rev-vdW-DF2 gives the reaction cyclo[CCHCHCHCH]* → CHCHCHCHC* on Al/Cu-terminated η2-CuAl(001) (axes b < c < a) (remark: not checked against measurements) a reaction energy (each species adsorbed separately) of 1.08 eV.

r2SCAN + harmonic transition-state theory predicts that a Si dangling bond back-bonded to three C atoms near the interface of SiO<sub>2</sub> on the polar (0001) and (000-1) faces of 4H-SiC (0.8 Å into the 4H-SiC from interface 1, the Si face, (0001), of 4H-SiC against SiO2, total charge 0, reaction: Si-H + H′2 → Si-H′ + HH′) (remark: one path at one site in one model; an end point may not be fully relaxed; the products have a lower arrangement; only H's modes are counted; no tunnelling; the same calculation in HSE06 missed its lab check) has a kinetic isotope effect on the reverse rate, hydrogen over deuterium (at 125 °C) of 2.4 and a kinetic isotope effect on the reverse rate, hydrogen over deuterium (at 400 °C) of 2.0.

a mean-field microkinetic model on r2SCAN+rVV10//rev-vdW-DF2 (worse than guessing on published processes) gives thermal-mode ALD Ni on Ni(111) (precursor: NiCl<sub>2</sub>, co-reactant: N<sub>2</sub>H<sub>4</sub>) (doses: 10 Pa for 2 s then 100 Pa for 10 s, with 5 s purges) (remark: this model missed its lab check; growth may be false or begin too cold, as the functionals may put it too far downhill; saturation is unsure, as dense layers rebuild the surface; self-limited growth) a net Ni growth per cycle (300 °C) of 0.60 atoms/nm² and a net Ni growth per cycle (400 °C) of 1.8 atoms/nm².

r2SCAN + T-matrix predicts that Fe<sub>i</sub> in beta-Si<sub>3</sub>N<sub>4</sub> (neutral charge state, spin magnetic moment 2 μ<sub>B</sub>) (remark: not checked against measurements; leaves out scattering by the defect's spin or reorientation; this method makes the pure crystal's conductivity far too high; rough, as an atom is too loosely held to be harmonic) has a lowest resonant phonon-scattering frequency (sharp or broad, from the scattering phase shifts) of 1.8 THz.

r2SCAN+rVV10 gives the ligand transfer F* + Al(CH3)3 → CH3* + AlF(CH3)2, which hands CH3 to a top Al atom (originally bonded to 3 O and 3 F; already with 1 CH3 in place of as many F) on fluorinated α-Al<sub>2</sub>O<sub>3</sub>(0001) with 15.3×10¹⁴ F/cm² (cell area 1.37 nm²) (remark: this method missed its lab check on barriers; a surface atom is also pulled from its site; other bonds change too; the product has a lower form) an overall barrier (largest rise from any state to a later one, desorption included) of 3.29 eV.

r2SCAN ΔSCF predicts that a nearest-neighbor Sn<sub>Hf</sub>–S<sub>O</sub> pair in baddeleyite-type HfO<sub>2</sub> (charge +2, on the O site with 3 Hf at 2.04 to 2.14 Å, atom: Hf with 6 O at 2.02 to 2.27 Å and 1 S at 2.48 Å, 2.3 Å from the defect) (remark: such values missed their lab check, which had only other elements; the frozen core may make Hf's shifts 10 to 20% too large) has a core-level Hf 4f binding-energy shift (relative to the perfect crystal) of 0.38 eV, an initial-state part of the Hf 4f shift (relative to the perfect crystal) of 0.54 eV and a final-state (screening) part of the Hf 4f shift (relative to the perfect crystal) of -0.16 eV.

RPBE//r2SCAN+rVV10 predicts that the reaction Br(surface) + HF(g) → F(surface) + HBr(g) on Si(100)-(2×1), with one Br on each dimer atom, after replacing 3.4 Br per nm² by F (1.18 nm² cell) (remark: r2SCAN+rVV10 missed its lab check on metals) has a mean reaction energy (from zero up to this coverage) of -0.33 eV and a mean reaction energy (from 1.7 per nm² up to this coverage) of -0.29 eV.

r2SCAN-D4/SMD//B3LYP-D4 gives OH⁻ attack on an InF<sub>2</sub>(H<sub>2</sub>O)-OIn(OH)<sub>2</sub>(H<sub>2</sub>O) cluster representing In<sub>2</sub>O<sub>3</sub> with In–O bond rupture in aqueous medium (3 more waters included explicitly, 1 mol dm⁻³ etchant, proceeds by hydrolysis) (remark: this method missed its lab check; includes the metal's uptake of water; the metal may hold too few waters; forms with a further bridge, which can be much lower, were left out) a Gibbs energy of the transition state relative to the separated reactants (In-O breaks, 25 °C) of -78.3 kJ/mol.

RPBE on rescaled r2SCAN geometries gives a free-standing 1.81 nm thick (112) film of NbAs (I41md) (16 atomic layers, unlike faces with the top one Nb-terminated, 300 K, current along [1-10]) (remark: not checked against measurements; functionals differ widely on its moments) a ballistic conductance per width (Fermi level shifted by -0.2 eV) of 1.64 G₀/nm, a ballistic conductance per width (Fermi level shifted by -0.1 eV) of 1.71 G₀/nm, a ballistic conductance per width (Fermi level shifted by +0.1 eV) of 2.74 G₀/nm and a ballistic conductance per width (Fermi level shifted by +0.2 eV) of 3.73 G₀/nm.

rev-vdW-DF2 gives the band of the rock of CH3 bonded to Al and Rh (the higher in wavenumber of 2 such; one mode per cell) at the reacting site after the step AlMe3 → AlMe2* + Me* on uncovered (111) face of rhodium (simulation cell of 1.0 nm²) (remark: such values missed their lab check in r2SCAN+rVV10; the product may have lower forms) a harmonic wavenumber of 704 cm-1.

r2SCAN gives Mo<sub>i</sub> in Al7 B1 N8 (No. 8) (ordered alloy) a Bader charge of the Mo atom (defect charge -2) of 0.97 e and a Bader charge of the Mo atom (defect charge -3) of 0.78 e.

HSE06 gives B on C's site next to P on C's site in 4H-SiC (P63mc) (4H polytype, charge +1, spin 1/2, on the quasi-cubic site of C and the quasi-cubic site of C, about C1 symmetry, nucleus: P with 4 Si at 2.15 to 2.17 Å, part of the defect, 3.02 Å from the atom with the most spin) (remark: the isotropic part lacks core polarization) an isotropic ³¹P hyperfine coupling a of 79.7 MHz and an axial ³¹P hyperfine coupling b (A∥ = a + 2b) of 38.7 MHz.

HSE06+D3(BJ) predicts that a near-interfacial H_i defect in the a-Al<sub>2</sub>O<sub>3</sub>/single-layer MoS<sub>2</sub> heterostructure (depth of 5.7 Å in amorphous Al<sub>2</sub>O<sub>3</sub> from interface 2, 1 O neighbor(s) in charge state +1, 2 Al neighbor(s) in charge state -1) (remark: one site in one model; its depth differs with its charge) has a net spin moment (charge state +1) of 0.00 μB, a length of the H atom's shortest bond, to O (charge state +1) of 0.964 Å and an intrinsic atomic orbital (IAO) charge of the H atom (charge state +1) of 0.37 e.

LDA gives HfO<sub>2</sub>:Y (Pca2₁, 6.25% cation-site substitution, 1.56% of O sites vacant for charge balance) (polar-phase (001) in-plane lattice, ε<sub>∥</sub> = +2%, this phase in its lowest-energy epitaxial orientation, single quasirandom Hf<sub>30</sub>Y<sub>2</sub>O<sub>63</sub> supercell) (remark: not checked against measurements) an energy relative to the polar Pca21 film of -14.4 meV per formula unit.

r2SCAN on r2SCAN+rVV10 geometries gives one N2 molecule in amorphous Y2O3 (remark: not checked against measurements; a learned potential made the glass; in some cells counted from a lower form of the glass) a solution energy at the lowest site (from the free gas, negative if bound, median over 5 cells) of 0.64 eV.

CCSD(T)//ωB97X-D3(BJ) gives the gas-phase reaction of Al(CH<sub>3</sub>CH(CH<sub>3</sub>)O)(CH<sub>3</sub>)<sub>2</sub> with HI to form Al(CH<sub>3</sub>CH(CH<sub>3</sub>)O)(CH<sub>3</sub>)I and CH<sub>4</sub> a reaction enthalpy at 298 K of -159.5 kJ/mol.

ωB97X-D3(BJ) gives gaseous Hf(SiH3)(NMe2)3⁺ (doublet, cation of: tris(dimethylamido)(silyl)hafnium) a largest N-Hf-Si angle of 115 degrees.

HISS predicts that interstitial H near the Si<sub>3</sub>N<sub>4</sub>/GaN(1-100) interface (5.8 Å into the GaN from interface 2, bonded to 1 Ga + 1 N at charge +1, bonded to 3 Ga at charge -1, Fermi level at the VBM of GaN, against H2 molecules) (remark: one site in one model; not checked against measurements) has a formation energy (charge +1) of -1.04 eV and a formation energy (charge -1) of 5.49 eV.

PBEsol on HSE06 geometries predicts that a nearest-neighbor P<sub>Si</sub>–N<sub>O</sub> pair in hafnon (HfSiO<sub>4</sub>) (charge +1, spin 1/2, about Cs symmetry, nucleus: Si with 4 O at 1.62 to 1.63 Å, 4.05 Å from the atom with the most spin) (remark: the isotropic part lacks core polarization) has an isotropic ²⁹Si hyperfine coupling a of 1.05 MHz and an axial ²⁹Si hyperfine coupling b (A∥ = a + 2b) of -0.17 MHz.

LC-ωPBE-D3(BJ)/SMD//B3LYP-D4 with no outer waters predicts that the aqueous half-reaction [WO2F(OH)2(H2O)]⁻ + H⁺ + e⁻ ⇌ [WOF(OH)3]⁻ + H2O (remark: the same calculation in ωB97M-V/SMD missed its lab check; the method's mean absolute error on like measurements is 0.44 V) has a standard reduction potential vs SHE of -0.27 V.

DD-PBE0 on HSE06 geometries predicts that a nearest-neighbor Va<sub>Ge</sub>–Bi<sub>Ge</sub> pair in Ge (at the measured lattice, charge 0, spin 1/2, about Cs symmetry, nucleus: Ge with 4 Ge at 2.45 to 2.48 Å, 2.48 Å from the atom with the most spin, mean of 2 alike) (remark: probably depends on the cell's size; sensitive to the k-mesh) has a net spin on the atom (in its Voronoi cell) of 0.040 electrons.

HSE06 gives near-interface Zn_Hf in an a-HfO<sub>2</sub>/a-In<sub>3</sub>GaZn<sub>2</sub>O<sub>8</sub> stack (at a depth of 2.0 Å in amorphous HfO<sub>2</sub> from interface 1, 8-fold coordinated by O) (remark: one site in one model; a metastable level; includes a wider rearrangement of the stack; involves a charge at which the stack's own anions bond to each other; not converged with the cell's size; this method missed its lab check) a transition level above valence band of amorphous In3GaZn2O8 (0/-1) of 1.77 eV, a transition level below conduction band of amorphous In3GaZn2O8 (0/-1) of 0.50 eV, a transition level above valence band of amorphous HfO2 (0/-1) of 2.20 eV and a transition level below conduction band of amorphous HfO2 (0/-1) of 3.35 eV.

r2SCAN ΔSCF on r2SCAN+rVV10 geometries gives a Cl atom (bonded to Ga) of intact adsorbed GaCl3 on clean NiSi(010) surface (indexed in Pnma with b as the shortest axis) (0.89 nm⁻² coverage) (remark: its lab check passed, but had no case like this; the thin slab distorts; the surface is metastable, as it has a lower form; partly dissociated, with a bond stretched by over 18%; at best metastable, as a reacted form is lower; a charge-transfer final state, so the main line may lie higher) a core-level Cl 2p3/2 binding energy (from the Fermi level, calibrated to one measured line) of 198.51 eV.

HISS predicts that near-interface Si dangling bond (back bonds: 2 Si, 1 O) in HfO<sub>2</sub> on Si(001) (0.6 Å into the Si from interface 2, the lower (001) face of Si against HfO2, total charge 0, reaction: Si-H + H2O → Si-OH + H2) (remark: one path at one site in one model; more than one step, with one saddle converged; not checked against measurements) has an energy of the transition state relative to the neutral passivated site alone and H2O in the gas of 1.76 eV.